Computed values

RuCoGa₂ (Fm3̄m), (110) surface plane, 6.2 Å thick film | SevenNet-l3i5 (machine-learned potential) | E_surf: 1.59 J m-2
CsSrN₉ (C2/c), neutral Ar interstitial defect (Arᵢ), supercell size: 44 atoms | r²SCAN+D3(BJ) | calculated widest gap in the density of states around E_F: 4.264 eV | calculated electronic gap between occupied and empty levels: 4.264 eV
PbPo (Fm-3m), neutral Pb-on-Po antisite, 32-atom cell | DFT-r2SCAN | mean radial shift ⟨Δr⟩ of the defect's first neighbours (negative if inward): -0.022 Å | maximum host-atom displacement Δr_max: 0.022 Å
WMoSTe₃ (Pm), Cl atom occupying a Te lattice site (Cl_Te) (site 3 of 6), substitution level 1/12 | DFT-r2SCAN | mean density of states in a window of roughly ±0.4 eV centred on E_F: 0.300 states/eV per atom
NiAg₂Cu₂Ir₂ (Cm) | DFT-HSE06 (remark: doubtful: the cell and its end members may not have kept one structure) | E_mix (ref. NiAg₂Cu₄ and NiAg₂Ir₄, both Cm): 105.8 meV/atom
FrAu3Se2 (P-3m1), Mg substituting for Au, 1 in 18 | DFT-PBEsol | substitutional energy: -0.18 eV
Sr₂PtI (P2₁/m), (100) surface plane, 12.3 Å thick film | DFT-HSE06 (remark: doubtful: it includes the strain energy of another functional's geometry) | E_surf: 0.28 J m-2
Hf₂TiS₄Se₂, neutral Se-on-S antisite defect (Se_S) (next to 2 Hf and 1 Ti) in a sheet, supercell size: 27 atoms | DFT-HSE06 | valence band maximum below the vacuum level: 6.29 eV
Al₂AsSb (Pmc2₁), (010) surface plane, 21.7 Å thick film | r²SCAN+D3(BJ) (remark: doubtful: it includes the strain energy of another functional's geometry) | E_surf: 0.75 J m-2
Pb₅Se₃Te₂ (Immm), neutral Pb vacancy (V_Pb) (site 1 of 3), 30-atom simulation cell, with respect to the elemental phases | optB86b-vdW (remark: doubtful: it includes the strain energy of another functional's geometry) | formation energy E_f: 2.24 eV
Li₂CoGeS₄ (Pc) | WC | largest local magnetic moment (spin contribution): 2.151 Bohr magnetons
Ti₃CrAl₂C₂ (P3m1), vanadium atom occupying a Ti lattice site (site 3 of 3), substitution level 1/12 | DFT-PBEsol | mean density of states in a window of roughly ±0.4 eV centred on E_F: 0.506 states/eV per atom